DFT results

gas-phase ion-pair formation e⁻ + GaF3(PMe3) → GaF3⁻ + PMe3⁺ + e⁻ by B2GP-PLYP-D3(BJ)//ωB97X-D3(BJ) (remark: not checked against measurements) -> thermodynamic threshold energy at 0 K 7.63 eV
Si(100)-(2×1), with one Cl on each dimer atom, reaction PH3 → PH2* + H* (opening one of the surface's Si-Si bonds), 1.18 nm² cell, gas at 10 Pa by transition-state theory on ωB97M-V//r2SCAN+rVV10 (remark: r2SCAN+rVV10 missed its lab check on sticking probabilities; the product can fall back, so it assumes a further step that takes 1 s; with estimated vibrations) -> log10 of the site-normalised net rate (s⁻¹) at 150 °C, parallel reactions not considered -21.9, log10 of the site-normalised net rate (s⁻¹) at 250 °C, parallel reactions not considered -17.6, log10 of the site-normalised net rate (s⁻¹) at 350 °C, parallel reactions not considered -15.8, log10 of the site-normalised net rate (s⁻¹) at 450 °C, parallel reactions not considered -15.4